Calculated properties

At the GGA-PBEsol level, Al4PSb3 in R3m (remark: doubtful: the gap is so narrow that the bands may be inverted) shows a reciprocal of the direction-averaged inverse hole effective mass of 0.196 m_0. According to GGA-PBEsol, rutile MgF2 in P42/mnm (at 4 GPa) has a reciprocal of the direction-averaged inverse hole effective mass of 2.849 m_0. According to GGA-PBEsol, calcite-type InBO3 has a reciprocal of the direction-averaged inverse hole effective mass of 1.538 m_0, an arithmetic mean of the Voigt and Reuss shear moduli of 72.16 GPa, a polycrystalline Young's modulus (Hill) of 189.2 GPa, an elastic constant C11 of 320.3 GPa and an elastic constant C12 of 139.6 GPa. At the PBE+D4 level, MgZn2S3 in I-4m2 shows a reciprocal of the direction-averaged inverse hole effective mass of 0.449 m_0. At the r²SCAN level, MgZn2Te3 in P3m1, trigonal (lattice parameters set to MgCd2Te3 values) shows a reciprocal of the direction-averaged inverse hole effective mass of 0.269 m_0. At the WC level, rock salt MgO (biaxially strained by -2.4% in the (111) plane) shows a reciprocal of the direction-averaged inverse hole effective mass of 0.855 m_0, a ΔE vs. the undeformed cell of 13.89 meV/atom and an average of the two in-plane principal stresses (tension taken as positive) of -10.32 GPa. According to AM05, CuAu-ordered Ga0.5Al0.5As in P-4m2, tetragonal (uniaxially strained by -0.8% along [001]) has a reciprocal of the direction-averaged inverse hole effective mass of 0.161 m_0, a ΔE vs. the undeformed cell of 0.361 meV/atom and a uniaxial stress (+ tensile, − compressive) of -0.597 GPa. At the PBE+D3 level, BN in F-43m, cubic shows a reciprocal of the direction-averaged inverse hole effective mass of 0.522 m_0. At the GGA-PBE level, ZrSiC2 in R3m, rhombohedral (uniaxially strained by +1.5% along [0001]) shows a reciprocal of the direction-averaged inverse hole effective mass of 0.758 m_0. According to GGA-PBEsol, GeC in R-3m has a reciprocal of the direction-averaged inverse hole effective mass of 0.308 m_0, an arithmetic mean of the Voigt and Reuss shear moduli of 133.7 GPa, a polycrystalline Young's modulus (Hill) of 315.2 GPa, an elastic constant C11 of 383.3 GPa and an elastic constant C12 of 69.95 GPa. At the TASK level, zinc-blende ZnS in F-43m (+3% uniaxial strain along [001], other dimensions held) shows a reciprocal of the direction-averaged inverse hole effective mass of 0.466 m_0. In the lab, unstrained ZnS (zincblende, F-43m) shows a hole mass of 0.59 m_e (300 K). At the DFT-LDA level, B4 MgS shows a reciprocal of the direction-averaged inverse hole effective mass of 0.664 m_0. At the r²SCAN level, rutile SnO2 in P42/mnm (-2.4% biaxial strain in the (001) plane) shows a reciprocal of the direction-averaged inverse hole effective mass of 1.365 m_0, a ΔE vs. the undeformed cell of 15.47 meV/atom and an average of the two in-plane principal stresses (tension taken as positive) of -8.461 GPa. According to PBE+D4, rock-salt CaS in Fm-3m has a reciprocal of the direction-averaged inverse hole effective mass of 0.492 m_0. According to WC, zinc blende BP (biaxially strained by -3% in the (111) plane) has a reciprocal of the direction-averaged inverse hole effective mass of 0.286 m_0. At the GGA-PBEsol level, ordered MgTe0.75Se0.25 in Cm, monoclinic shows a reciprocal of the direction-averaged inverse hole effective mass of 0.498 m_0, an arithmetic mean of the Voigt and Reuss shear moduli of 11.83 GPa, a polycrystalline Young's modulus (Hill) of 32.18 GPa, a maximum zone-centre vibrational frequency of the computational cell of 286.2 cm^-1, an energy of mixing ΔE_mix (reference states: MgTe and MgSe, both in space group P63mc) of 14 meV/atom and an isotropic Poisson ratio (VRH) of 0.360. According to DFT-LDA, rock salt BaTe in Fm-3m, cubic (biaxially strained by +2% in the (110) plane, cell otherwise fixed) has a reciprocal of the direction-averaged inverse hole effective mass of 0.365 m_0, a ΔE vs. the undeformed cell of 7.745 meV/atom and an average of the two in-plane principal stresses (tension taken as positive) of 1.498 GPa. At the MS2 level, B2NP in P-4m2, tetragonal (biaxially strained by -1.5% in the (001) plane) shows a reciprocal of the direction-averaged inverse hole effective mass of 0.340 m_0. At the GGA-PBEsol level, ordered Ge0.25Si0.75 in P3m1, trigonal (uniaxially strained by -1% along [0001]) (remark: doubtful: the gap is so narrow that the bands may be inverted) shows a reciprocal of the direction-averaged inverse hole effective mass of 0.203 m_0. At the r²SCAN level, ordered Ga0.5Al0.5Sb in P-4m2, tetragonal (biaxially strained by +2.4% in the (001) plane) shows a reciprocal of the direction-averaged inverse hole effective mass of 0.107 m_0, a ΔE vs. the undeformed cell of 8.712 meV/atom and an average of the two in-plane principal stresses (tension taken as positive) of 1.960 GPa. At the r²SCAN level, rhombohedral NaN3 (P = 5 GPa) shows a reciprocal of the direction-averaged inverse hole effective mass of 1.843 m_0. According to GGA-PBEsol, B3N2P in I-4m2, tetragonal (remark: doubtful) has a reciprocal of the direction-averaged inverse hole effective mass of 0.273 m_0. According to GGA-PBE, AgNCO in R3m has a reciprocal of the direction-averaged inverse hole effective mass of 1.380 m_0. According to DFT-LDA, Ba2CuO2I in R-3m, rhombohedral (remark: doubtful) has a reciprocal of the direction-averaged inverse hole effective mass of 4.626 m_0. According to rSCAN, CuAu-type In0.5Ga0.5P (biaxially strained by -2% in the (001) plane) has a reciprocal of the direction-averaged inverse hole effective mass of 0.203 m_0, a ΔE vs. the undeformed cell of 7.201 meV/atom and an average of the two in-plane principal stresses (tension taken as positive) of -2.644 GPa. At the GGA-PBE level, ordered CdS0.5Se0.5 in P-4m2, tetragonal (biaxially strained by -2.4% in the (001) plane) shows a reciprocal of the direction-averaged inverse hole effective mass of 0.202 m_0, a ΔE vs. the undeformed cell of 4.938 meV/atom and an average of the two in-plane principal stresses (tension taken as positive) of -1.155 GPa. According to PBE+D3(BJ), MgHgS2 in P-4m2 (-1% uniaxial strain along [001]) has a reciprocal of the direction-averaged inverse hole effective mass of 0.344 m_0, a ΔE vs. the undeformed cell of 0.158 meV/atom and a uniaxial stress (+ tensile, − compressive) of -0.201 GPa. According to DFT-LDA, zinc blende CdSe in F-43m, cubic (biaxially strained by +0.8% in the (111) plane) has a reciprocal of the direction-averaged inverse hole effective mass of 0.146 m_0, a ΔE vs. the undeformed cell of 0.993 meV/atom and an average of the two in-plane principal stresses (tension taken as positive) of 0.703 GPa. Measurements on unstrained CdSe (P63mc) find a hole mass of 0.6 m_e. At the GGA-PBEsol level, zinc-blende ZnSe in F-43m shows a reciprocal of the direction-averaged inverse hole effective mass of 0.217 m_0. Experimentally, it has a hole mass of 0.6 m_e (density-of-states). According to DFT-LDA, CdP2O6 in P-31m, trigonal (remark: doubtful) has a reciprocal of the direction-averaged inverse hole effective mass of 1.101 m_0. According to r²SCAN, NaCl-type BaS has a reciprocal of the direction-averaged inverse hole effective mass of 0.626 m_0. At the r2SCAN+D3(BJ) level, GaBPSb in P3m1 shows a reciprocal of the direction-averaged inverse hole effective mass of 0.240 m_0.